Crystal & Space group & Functional & Average volume per atom [Å³/atom] \\
\hline
tristrontium dibismuthide & P-3m1 & r2SCAN meta-GGA & 41 \\
Pb6S5Te & C2/m & MACE-MPA-0 (machine-learned potential) & 29 \\